DFT results

## MoWSTe3 (space group P3m1, No. 156)
rVV10 results
unit-cell parameter a: 3.499 angstrom
c-axis lattice parameter: 13.76 angstrom